First-principles data

| compound | symmetry | method | remark | result |
|---|---|---|---|---|
| VCoRuPt | Pmmm, No. 47 | r2SCAN | - | μ_0M_s 0.33 T; spin polarisation at the Fermi level -50 % |
| Ca4RhP | P4/mmm | r2SCAN | - | electric field gradient V$_{zz}$ at P -1.06 ×10²¹ V/m²; η of the EFG at P 0.00 |
| Ni$_{2}$SiP | Pmmn, No. 59 | r2SCAN | - | resistivity–mean free path product along the worst axis 11.1 ×10⁻¹⁶ Ω m² |
| VFe$_{6}$Rh | P4/mmm, No. 123 | r2SCAN | metallic, and in good metals electrons carry most of the heat | K/G 1.97; speed of sound (longitudinal) 6.04 km/s; speed of sound (transverse waves) 3.33 km/s; v$_{m}$ 3.71 km/s; T$_{D}$ 477 K; minimum phonon thermal conductivity 1.3 W m-1 K-1 |
| Ba$_{3}$Pb$_{2}$SbO$_{9}$ | P-1, No. 2 | r2SCAN | - | resistivity–mean free path product along the worst axis 59.1 ×10⁻¹⁶ Ω m² |
| NpO(SO$_{4}$) | C2/c, No. 15 | r2SCAN shifted to the HSE06 gap | - | static refractive index n(0) 1.75; high-frequency dielectric constant ε$_{∞}$ 3.05; RI at 589 nm 1.79; Δn (long-wavelength limit) 0.287; optical anisotropy Δn (589 nm) 0.347; Abbe number 20 |
| LaIrAs | P63/mmc | r2SCAN | - | N(E$_{F}$) 0.98 per eV per atom |
| YInGa$_{2}$S$_{6}$ | C2/c, No. 15 | r2SCAN | - | average volume of yttrium atoms by Bader partitioning 14.5 Å³; average volume of indium atoms by Bader partitioning 15.6 Å³; average volume of gallium atoms by Bader partitioning 12.7 Å³; average volume of sulfur atoms by Bader partitioning 28.8 Å³ |
| Pd$_{5}$Au$_{5}$In$_{2}$ | C2/m, No. 12 | r2SCAN | - | Fermi-level DOS including spin-orbit effects 0.34 per eV per atom |
| LaCuON | P4/nmm, No. 129 | r2SCAN | - | absorptive part ε$_{2}$ of the interband dielectric function averaged from 800 to 2500 nm 4.4 |
| Zr$_{6}$CuAu | Pm-3, No. 200 | r2SCAN | - | enthalpy of formation -0.17 eV atom⁻¹ |
| RbBiCl4 | C2/c | r2SCAN+rVV10 | - | E(VB) − E(VB−1) 0.14 eV |